Simulation summary

Calculations on the reaction Sn-O + NH3 → Sn-NH2 + H-O of one molecule with one Sn-O bond in amorphous SnO2 (at one 2.04 Å bond picked for a low product, with the attacked Sn bonded to 6 O, and the leaving O to 2 Sn at an angle of 141° to the bond) with r²SCAN on r²SCAN+rVV10 geometries (remark: barely checked against measurements; a learned potential made the glass; other bonds change too; probably about 0.2 eV too low, to judge by coupled cluster on molecules; the search is unsure in glasses with a metal) yield a transition state energy E_TS (referenced to the free gas and pristine glass) of 0.69 eV and an energy barrier relative to the most stable pre-reaction complex at the bond of 0.15 eV.
With PBE0-D3(BJ) on r²SCAN+rVV10 geometries, we obtain for the reaction Si-C + H2S → Si-SH + H-C of one molecule with one Si-C bond in amorphous Si42C10O64 cell representing H-free SiOC with 9 at.% C (at one 1.94 Å bond picked for a low transition state, with the attacked Si bonded to 3 O and 1 C, and the leaving C to 4 Si at angles of 106°, 110° and 114° to the bond) (remark: barely checked against measurements; the glass is a bond-switching model; probably about 0.2 eV too low, to judge by coupled cluster on molecules) a transition state energy E_TS (referenced to the free gas and pristine glass) of 1.60 eV and an energy barrier relative to the most stable pre-reaction complex at the bond of 2.14 eV.
With PBE0-D3(BJ) on r²SCAN+rVV10 geometries, we obtain for the reaction Si-O + HBr → Si-Br + H-O of one molecule with one Si-O bond in amorphous Si36F8O68 representing fluorosilicate glass (SiOF) with 7 at.% F (at one 1.62 Å bond picked for a low transition state, with the attacked Si bonded to 1 F and 3 O, and the leaving O to 2 Si at an angle of 122° to the bond) (remark: barely checked against measurements; the glass is a bond-switching model; probably about 0.2 eV too low, to judge by coupled cluster on molecules; the attacked bond doesn't fully break) a transition state energy E_TS (referenced to the free gas and pristine glass) of 0.99 eV and an energy barrier relative to the most stable pre-reaction complex at the bond of 0.94 eV.
With r²SCAN+rVV10, we obtain for the reaction Si-O + HCl → Si-Cl + H-O of one molecule with one Si-O bond in glassy Si4O5N2 (at one 1.64 Å bond picked as typical, with the attacked Si bonded to 3 O and 1 N, and the leaving O to 2 Si at an angle of 117° to the bond) (remark: barely checked against measurements; a learned potential made the glass; probably about 0.2 eV too low, to judge by coupled cluster on molecules) a transition state energy E_TS (referenced to the free gas and pristine glass) of 1.78 eV and an energy barrier relative to the most stable pre-reaction complex at the bond of 0.92 eV.